Computed values

When OH adsorbed on α-cristobalite SiO2(101) with 4.9 × 10¹⁴ single silanols per cm² (molecular adsorption, coverage 0.61 nm⁻²) is calculated with RPBE-D3//r2SCAN+rVV10 (remark: the same calculation in r2SCAN+rVV10 missed its lab check), the energy of adsorption, negative when adsorption is favorable is -0.43 eV.